First-principles data

A P substitutional on Se (PSe) in tetragonal Y2CdSe4 (I41/amd) (1 out of 16) was studied in SevenNet-0+D3(BJ) (machine-learned potential), where its ΔE_sub equals 1.77 eV.
Within GGA-PBEsol, a P substitutional on S (PS) (site 5 of 5) in triclinic Sr2B2S5 (P1) (1 out of 20) is found to have a ΔE_sub of 2.75 eV.